Simulation summary

Crystal  Case  Functional  Remark  Result
(0001) face of beta-Si₃N₄ carrying 6.0 NH₂ sites and 6.0 NH sites per nm²  band of the antisymmetric N-H stretch of weakly hydrogen-bonded NH2 bonded to Hf and Si (one mode per cell) at the reacting site before the step N-Hf(NH2)(NMe2)2* + NH3 → N-Hf(NH2)2(NMe2)* + HNMe2 (earlier: Hf(NMe2)4 binds at N-H and loses NMe2 as HNMe2, then NH3 replaces the grafted group's NMe2 with NH2, releasing HNMe2), 1.5 nm² cell  rev-vdW-DF2  -  mean length of the stretching bonds 1.026 Å
OH-terminated monoclinic HfO₂(001) (7.6 bridging OH nm⁻²)  band of the antisymmetric Hf-O stretch of OH bonded to two Hf (mixed with the symmetric Hf-O stretch of OH bonded to two Hf; 2 modes per cell) at the reacting site before the step O-H* + HfCl4 → O-HfCl3* + HCl, 1.1 nm² cell  GGA-PBEsol  -  mean length of the stretching bonds 2.148 Å
amorphous InGaZnO₄ with 6.9 OH/nm²  band of the Zn-O stretch of O bonded to two Ga and two Zn (mixed with the Zn-C stretch of CH2 bonded to C and Zn; one mode per cell) at the reacting site before the step O-H* + O-ZnEt* → (O)2Zn* + C2H6 (earlier: ZnEt2 binds at O-H and loses Et as C2H6), 1.2 nm² cell  GGA-PBEsol  one small patch, and a learned potential made the glass  mean length of the stretching bonds 1.922 Å
SiO₂(101) (α-cristobalite, 4.9 single silanols/nm²)  band of the Si-O stretch of OH bonded to Hf and Si (one mode per cell) at the reacting site before the step O-HfI3* + H → O-HfI2* + HI (earlier: HfI4 binds at O-H and loses I as HI), 1.6 nm² cell  r2SCAN+rVV10  -  mean length of the stretching bonds 1.679 Å; Cartesian force constant between the bond's two atoms (along the bond) 18.0 eV/Å²